Relaxed structures from a DFT study of S on N's site at the perfect basal screw dislocation in AlN (P63mc)

They can include metastable forms and reference structures, such as a clean host or a free molecule. Learned potentials proposed many of the starting structures, and made any amorphous part.

The defect in the perfect supercell (Al288N287S, charge -1), relaxed in r2SCAN:
576
Lattice="16.144 -14.9349 0 16.144 14.9349 0 0 0 12.4276" pbc="T T T"
N 17.904 -13.005 0
Al 14.341 -12.455 0
N 14.35 -10.557 0
N 19.731 -10.558 0
Al 12.554 -9.97 0
Al 17.936 -9.96 0
N 12.557 -8.071 0
N 17.938 -8.064 0
N 23.32 -8.059 0
Al 8.975 -7.489 0
Al 14.349 -7.476 0
Al 19.731 -7.473 0
N 8.976 -5.588 0
N 14.352 -5.578 0
N 19.731 -5.576 0
N 25.111 -5.578 0
Al 7.184 -5.008 0
Al 12.559 -4.992 0
Al 17.938 -4.987 0
Al 23.318 -4.989 0
N 7.175 -3.102 0
N 12.559 -3.093 0
N 17.938 -3.089 0
N 23.317 -3.09 0
N 28.691 -3.097 0
Al 3.587 -2.918 0
Al 8.975 -2.508 0
Al 14.353 -2.503 0
Al 19.731 -2.501 0
Al 25.109 -2.503 0
S 3.587 -0.656 0
N 8.978 -0.606 0
N 14.354 -0.604 0
N 19.731 -0.602 0
N 25.109 -0.604 0
N 30.477 -0.607 0
Al 7.191 -0.012 0
Al 12.562 -0.016 0
Al 17.939 -0.014 0
Al 23.316 -0.015 0
Al 28.682 -0.016 0
Al 1.499 0.089 0
N 7.176 1.889 0
N 12.558 1.883 0
N 17.938 1.886 0
N 23.318 1.885 0
N 28.695 1.884 0
Al 3.587 2.481 0
Al 8.977 2.477 0
Al 14.351 2.471 0
Al 19.731 2.473 0
Al 25.112 2.471 0
N 8.97 4.377 0
N 14.348 4.37 0
N 19.731 4.375 0
N 25.116 4.369 0
Al 7.183 4.983 0
Al 12.556 4.961 0
Al 17.938 4.96 0
Al 23.323 4.953 0
N 12.553 6.861 0
N 17.937 6.868 0
N 23.327 6.85 0
Al 14.346 7.445 0
Al 19.731 7.449 0
Al 8.97 7.46 0
N 14.345 9.346 0
N 19.731 9.384 0
Al 12.55 9.938 0
Al 17.887 9.873 0
N 17.892 11.769 0
Al 14.338 12.423 0
N 15.237 -13.047 1.557
Al 17.021 -12.426 1.573
N 11.66 -10.562 1.554
N 17.036 -10.54 1.559
Al 15.239 -9.959 1.555
Al 20.629 -9.96 1.554
N 9.869 -8.076 1.554
N 15.245 -8.064 1.553
N 20.628 -8.063 1.553
Al 11.661 -7.483 1.554
Al 17.039 -7.474 1.553
Al 22.422 -7.474 1.555
N 6.3 -5.609 1.558
N 11.664 -5.583 1.554
N 17.041 -5.576 1.553
N 22.421 -5.576 1.554
Al 9.871 -4.997 1.554
Al 15.248 -4.989 1.554
Al 20.628 -4.987 1.554
Al 26.007 -4.991 1.554
N 4.508 -3.167 1.59
N 9.87 -3.096 1.553
N 15.249 -3.091 1.553
N 20.627 -3.089 1.553
N 26.005 -3.092 1.554
Al 6.29 -2.524 1.561
Al 11.665 -2.506 1.554
Al 17.042 -2.502 1.553
Al 22.421 -2.502 1.553
Al 27.797 -2.506 1.555
N 0.842 -0.613 1.579
N 6.33 -0.613 1.582
N 11.667 -0.606 1.554
N 17.043 -0.602 1.553
N 22.42 -0.602 1.553
N 27.795 -0.606 1.556
Al 9.878 -0.016 1.554
Al 15.25 -0.015 1.553
Al 20.628 -0.014 1.553
Al 26.003 -0.016 1.555
Al 31.338 -0.013 1.574
N 4.501 1.931 1.579
N 9.869 1.885 1.554
N 15.248 1.885 1.553
N 20.628 1.885 1.553
N 26.007 1.883 1.554
Al 6.306 2.51 1.557
Al 11.664 2.474 1.554
Al 17.041 2.472 1.553
Al 22.421 2.472 1.554
Al 27.799 2.474 1.554
N 6.285 4.395 1.554
N 11.659 4.373 1.554
N 17.04 4.373 1.553
N 22.422 4.373 1.554
Al 9.868 4.967 1.554
Al 15.243 4.955 1.554
Al 20.629 4.96 1.553
Al 26.01 4.96 1.554
N 9.864 6.866 1.553
N 15.239 6.854 1.554
N 20.629 6.867 1.552
Al 17.031 7.43 1.562
Al 22.436 7.43 1.556
Al 11.658 7.452 1.554
N 17.025 9.326 1.568
N 11.656 9.351 1.554
Al 15.233 9.931 1.558
Al 20.655 9.872 1.595
N 15.234 11.833 1.556
Al 17.025 12.411 1.557
Al 4.634 0.09 1.804
N 17.938 -13.046 3.104
Al 14.34 -12.454 3.113
N 14.348 -10.556 3.109
N 19.728 -10.539 3.112
Al 12.554 -9.969 3.108
Al 17.934 -9.951 3.113
N 12.557 -8.071 3.107
N 17.937 -8.058 3.108
N 23.319 -8.062 3.109
Al 8.975 -7.489 3.109
Al 14.35 -7.478 3.108
Al 19.732 -7.472 3.107
N 8.978 -5.589 3.109
N 14.353 -5.58 3.108
N 19.732 -5.575 3.107
N 25.111 -5.579 3.107
Al 7.188 -5.005 3.113
Al 12.559 -4.993 3.107
Al 17.938 -4.988 3.107
Al 23.318 -4.989 3.107
N 7.186 -3.104 3.113
N 12.56 -3.094 3.107
N 17.938 -3.089 3.107
N 23.316 -3.09 3.107
N 28.692 -3.097 3.109
Al 3.59 -2.525 3.116
Al 8.981 -2.511 3.11
Al 14.353 -2.503 3.107
Al 19.731 -2.501 3.107
Al 25.109 -2.503 3.108
N 8.995 -0.609 3.115
N 14.355 -0.604 3.107
N 19.731 -0.602 3.107
N 25.108 -0.604 3.108
N 30.471 -0.61 3.122
Al 1.786 -0.013 3.114
Al 7.221 -0.012 3.135
Al 12.563 -0.016 3.107
Al 17.939 -0.015 3.106
Al 23.316 -0.015 3.107
Al 28.682 -0.015 3.114
N 7.185 1.889 3.11
N 12.559 1.884 3.107
N 17.938 1.885 3.106
N 23.317 1.884 3.107
N 28.694 1.884 3.109
Al 3.579 2.51 3.128
Al 8.981 2.482 3.11
Al 14.352 2.472 3.107
Al 19.732 2.471 3.107
Al 25.111 2.471 3.107
N 8.972 4.379 3.108
N 14.349 4.37 3.108
N 19.732 4.372 3.106
N 25.115 4.37 3.107
Al 7.181 4.977 3.112
Al 12.556 4.962 3.108
Al 17.936 4.952 3.11
Al 23.322 4.954 3.11
N 17.934 6.85 3.111
N 12.552 6.861 3.108
N 23.325 6.852 3.111
Al 14.345 7.446 3.109
Al 19.727 7.429 3.117
Al 8.97 7.457 3.107
N 14.342 9.346 3.111
N 19.725 9.325 3.124
Al 12.549 9.938 3.109
Al 17.933 9.926 3.111
N 17.938 11.833 3.103
Al 14.339 12.424 3.112
N 3.588 -0.614 3.156
N 15.244 -13.05 4.66
Al 17.035 -12.457 4.663
N 11.66 -10.562 4.661
N 17.04 -10.557 4.661
Al 15.245 -9.966 4.662
Al 20.631 -9.955 4.664
N 9.87 -8.076 4.661
N 15.248 -8.068 4.66
N 20.629 -8.06 4.661
Al 11.662 -7.483 4.661
Al 17.039 -7.472 4.662
Al 22.423 -7.473 4.661
N 6.281 -5.593 4.661
N 11.665 -5.584 4.661
N 17.042 -5.575 4.661
N 22.421 -5.576 4.661
Al 9.873 -4.998 4.662
Al 15.248 -4.989 4.66
Al 20.628 -4.987 4.66
Al 26.006 -4.992 4.661
N 4.49 -3.106 4.665
N 9.875 -3.098 4.662
N 15.249 -3.091 4.66
N 20.627 -3.089 4.66
N 26.005 -3.093 4.661
Al 6.286 -2.515 4.665
Al 11.668 -2.506 4.661
Al 17.042 -2.502 4.66
Al 22.42 -2.502 4.66
Al 27.797 -2.506 4.662
N 0.891 -0.607 4.661
N 6.288 -0.608 4.667
N 11.673 -0.606 4.662
N 17.043 -0.603 4.66
N 22.42 -0.603 4.66
N 27.793 -0.607 4.664
Al 4.494 -0.012 4.697
Al 9.886 -0.015 4.666
Al 15.251 -0.016 4.66
Al 20.627 -0.015 4.66
Al 26.002 -0.016 4.662
Al 31.382 -0.016 4.665
N 4.486 1.889 4.664
N 9.873 1.885 4.662
N 15.248 1.883 4.66
N 20.628 1.884 4.66
N 26.006 1.883 4.661
Al 6.284 2.482 4.663
Al 11.666 2.475 4.661
Al 17.041 2.47 4.661
Al 22.422 2.469 4.661
Al 27.798 2.474 4.662
N 6.279 4.38 4.66
N 11.661 4.374 4.661
N 17.039 4.368 4.662
N 22.423 4.368 4.662
Al 9.869 4.967 4.662
Al 15.246 4.959 4.661
Al 20.63 4.953 4.663
Al 26.01 4.96 4.661
N 9.864 6.865 4.661
N 15.244 6.858 4.661
N 20.632 6.851 4.664
Al 17.037 7.444 4.663
Al 22.425 7.441 4.662
Al 11.658 7.452 4.661
N 17.037 9.345 4.663
N 11.655 9.351 4.662
Al 15.243 9.936 4.662
Al 20.631 9.928 4.668
N 15.244 11.837 4.66
Al 17.037 12.426 4.66
N 17.938 -13.049 6.214
Al 14.345 -12.46 6.214
N 14.35 -10.561 6.214
N 19.73 -10.55 6.214
Al 12.556 -9.971 6.214
Al 17.936 -9.962 6.214
N 12.559 -8.072 6.214
N 17.937 -8.064 6.214
N 23.318 -8.067 6.214
Al 8.973 -7.489 6.214
Al 14.351 -7.479 6.214
Al 19.73 -7.472 6.214
N 8.974 -5.589 6.214
N 14.354 -5.581 6.214
N 19.731 -5.575 6.214
N 25.109 -5.58 6.214
Al 7.182 -5.003 6.214
Al 12.561 -4.994 6.214
Al 17.938 -4.986 6.214
Al 23.317 -4.988 6.214
N 7.184 -3.103 6.214
N 12.563 -3.095 6.214
N 17.938 -3.088 6.214
N 23.316 -3.09 6.214
N 28.696 -3.096 6.214
Al 3.587 -2.516 6.214
Al 8.978 -2.509 6.214
Al 14.355 -2.503 6.214
Al 19.731 -2.501 6.214
Al 25.109 -2.504 6.214
N 3.581 -0.613 6.214
N 8.982 -0.607 6.214
N 14.357 -0.605 6.214
N 19.732 -0.602 6.214
N 25.107 -0.605 6.214
N 30.486 -0.608 6.214
Al 1.786 -0.016 6.214
Al 7.193 -0.016 6.214
Al 12.567 -0.015 6.214
Al 17.938 -0.016 6.214
Al 23.315 -0.016 6.214
Al 28.692 -0.017 6.214
N 7.181 1.885 6.214
N 12.561 1.884 6.214
N 17.937 1.882 6.214
N 23.317 1.882 6.214
N 28.697 1.883 6.214
Al 3.585 2.489 6.214
Al 8.976 2.478 6.214
Al 14.353 2.473 6.214
Al 19.731 2.469 6.214
Al 25.11 2.472 6.214
N 8.97 4.376 6.214
N 14.35 4.372 6.214
N 19.73 4.367 6.214
N 25.113 4.371 6.214
Al 7.178 4.97 6.214
Al 12.558 4.963 6.214
Al 17.937 4.956 6.214
Al 23.321 4.957 6.214
N 12.555 6.862 6.214
N 17.937 6.856 6.214
N 23.323 6.857 6.214
Al 14.348 7.449 6.214
Al 19.731 7.44 6.214
Al 8.968 7.456 6.214
N 14.346 9.349 6.214
N 19.73 9.341 6.214
Al 12.552 9.939 6.214
Al 17.936 9.933 6.214
N 17.937 11.836 6.214
Al 14.345 12.427 6.214
Al 4.494 -0.012 7.731
N 15.244 -13.05 7.767
Al 17.035 -12.457 7.764
N 11.66 -10.562 7.767
N 17.04 -10.557 7.767
Al 15.245 -9.966 7.766
Al 20.631 -9.955 7.763
N 9.87 -8.076 7.766
N 15.248 -8.068 7.767
N 20.629 -8.06 7.766
Al 11.662 -7.484 7.766
Al 17.039 -7.472 7.766
Al 22.423 -7.473 7.766
N 6.281 -5.593 7.767
N 11.665 -5.584 7.767
N 17.042 -5.575 7.767
N 22.421 -5.576 7.767
Al 9.873 -4.998 7.766
Al 15.248 -4.989 7.767
Al 20.628 -4.987 7.767
Al 26.006 -4.992 7.767
N 4.49 -3.106 7.763
N 9.875 -3.099 7.765
N 15.249 -3.091 7.768
N 20.627 -3.089 7.767
N 26.005 -3.093 7.767
Al 6.286 -2.514 7.763
Al 11.668 -2.506 7.766
Al 17.042 -2.502 7.768
Al 22.42 -2.502 7.768
Al 27.797 -2.506 7.766
N 0.89 -0.607 7.766
N 6.288 -0.608 7.761
N 11.673 -0.607 7.766
N 17.043 -0.603 7.768
N 22.42 -0.603 7.768
N 27.793 -0.607 7.764
Al 9.886 -0.015 7.761
Al 15.251 -0.016 7.768
Al 20.627 -0.015 7.768
Al 26.002 -0.016 7.766
Al 31.382 -0.016 7.763
N 4.486 1.89 7.763
N 9.873 1.885 7.765
N 15.248 1.883 7.767
N 20.627 1.884 7.768
N 26.006 1.883 7.766
Al 6.284 2.482 7.764
Al 11.666 2.475 7.766
Al 17.041 2.47 7.767
Al 22.422 2.469 7.767
Al 27.799 2.474 7.766
N 6.279 4.38 7.768
N 11.66 4.374 7.766
N 17.039 4.368 7.766
N 22.423 4.368 7.766
Al 9.869 4.967 7.766
Al 15.246 4.959 7.767
Al 20.63 4.953 7.765
Al 26.01 4.96 7.767
N 9.864 6.865 7.766
N 15.244 6.858 7.767
N 20.632 6.851 7.764
Al 17.037 7.444 7.764
Al 22.425 7.441 7.766
Al 11.658 7.452 7.766
N 17.037 9.345 7.765
N 11.655 9.351 7.766
Al 15.242 9.936 7.766
Al 20.631 9.928 7.76
N 15.244 11.837 7.767
Al 17.037 12.426 7.767
N 17.938 -13.046 9.323
Al 14.34 -12.454 9.315
N 14.348 -10.556 9.319
N 19.728 -10.539 9.316
Al 12.554 -9.969 9.32
Al 17.934 -9.951 9.315
N 12.557 -8.071 9.32
N 17.937 -8.058 9.319
N 23.319 -8.062 9.319
Al 8.975 -7.489 9.319
Al 14.35 -7.478 9.32
Al 19.732 -7.472 9.32
N 8.978 -5.589 9.319
N 14.353 -5.58 9.32
N 19.732 -5.575 9.321
N 25.111 -5.579 9.321
Al 7.188 -5.005 9.315
Al 12.559 -4.993 9.32
Al 17.938 -4.988 9.321
Al 23.318 -4.989 9.321
N 7.186 -3.104 9.315
N 12.56 -3.094 9.321
N 17.938 -3.089 9.321
N 23.316 -3.09 9.321
N 28.692 -3.097 9.319
Al 3.59 -2.525 9.312
Al 8.981 -2.511 9.317
Al 14.353 -2.503 9.321
Al 19.731 -2.501 9.321
Al 25.109 -2.503 9.32
N 3.588 -0.614 9.272
N 8.995 -0.609 9.312
N 14.355 -0.604 9.321
N 19.731 -0.602 9.322
N 25.108 -0.604 9.32
N 30.471 -0.61 9.307
Al 1.786 -0.013 9.314
Al 7.221 -0.012 9.293
Al 12.563 -0.016 9.321
Al 17.939 -0.015 9.321
Al 23.316 -0.015 9.321
Al 28.682 -0.015 9.314
N 7.185 1.889 9.317
N 12.559 1.884 9.321
N 17.938 1.885 9.321
N 23.317 1.884 9.321
N 28.694 1.884 9.319
Al 3.578 2.51 9.3
Al 8.981 2.482 9.318
Al 14.352 2.472 9.32
Al 19.732 2.471 9.321
Al 25.111 2.471 9.32
N 8.972 4.379 9.32
N 14.349 4.37 9.32
N 19.732 4.372 9.322
N 25.115 4.37 9.321
Al 7.181 4.977 9.316
Al 12.556 4.962 9.32
Al 17.936 4.952 9.318
Al 23.322 4.954 9.318
N 17.934 6.85 9.316
N 12.552 6.861 9.32
N 23.325 6.852 9.317
Al 14.345 7.446 9.319
Al 19.727 7.429 9.311
Al 8.97 7.457 9.32
N 14.342 9.346 9.317
N 19.725 9.325 9.304
Al 12.549 9.938 9.319
Al 17.933 9.926 9.316
N 17.938 11.833 9.325
Al 14.339 12.424 9.316
Al 4.635 0.09 10.623
N 4.508 -3.167 10.838
N 0.843 -0.613 10.849
N 6.33 -0.614 10.846
N 4.501 1.931 10.848
Al 20.654 9.872 10.833
N 15.237 -13.047 10.87
Al 17.022 -12.426 10.854
N 11.66 -10.562 10.874
N 17.036 -10.54 10.869
Al 15.239 -9.959 10.873
Al 20.629 -9.96 10.874
N 9.869 -8.076 10.874
N 15.245 -8.064 10.874
N 20.628 -8.063 10.874
Al 11.662 -7.483 10.874
Al 17.039 -7.474 10.874
Al 22.422 -7.474 10.873
N 6.299 -5.609 10.87
N 11.664 -5.583 10.874
N 17.041 -5.576 10.875
N 22.421 -5.576 10.874
Al 9.871 -4.997 10.874
Al 15.248 -4.99 10.874
Al 20.628 -4.987 10.874
Al 26.007 -4.991 10.874
N 9.87 -3.096 10.874
N 15.249 -3.091 10.874
N 20.627 -3.089 10.874
N 26.005 -3.092 10.874
Al 6.291 -2.524 10.866
Al 11.665 -2.506 10.874
Al 17.042 -2.502 10.874
Al 22.421 -2.502 10.874
Al 27.797 -2.506 10.873
N 11.667 -0.606 10.874
N 17.043 -0.602 10.875
N 22.42 -0.602 10.875
N 27.795 -0.606 10.872
Al 9.878 -0.016 10.874
Al 15.25 -0.015 10.875
Al 20.628 -0.014 10.874
Al 26.002 -0.016 10.873
Al 31.338 -0.013 10.854
N 9.869 1.885 10.873
N 15.248 1.885 10.874
N 20.628 1.885 10.875
N 26.007 1.883 10.874
Al 6.306 2.509 10.87
Al 11.664 2.474 10.874
Al 17.041 2.472 10.875
Al 22.421 2.472 10.874
Al 27.799 2.474 10.873
N 6.285 4.395 10.874
N 11.66 4.373 10.874
N 17.04 4.373 10.875
N 22.422 4.373 10.874
Al 9.868 4.967 10.874
Al 15.243 4.955 10.874
Al 20.629 4.96 10.875
Al 26.011 4.96 10.874
N 9.864 6.866 10.874
N 15.239 6.854 10.873
N 20.629 6.867 10.875
Al 17.031 7.43 10.865
Al 22.435 7.43 10.872
Al 11.658 7.452 10.874
N 17.025 9.326 10.86
N 11.656 9.351 10.874
Al 15.233 9.931 10.869
N 15.234 11.833 10.872
Al 17.026 12.412 10.871
